Calculated properties

At the DFT-PBE level, an Al2Cd(100) slab [#139] (thickness t = 9.1 Å) shows a work function of 3.90 eV.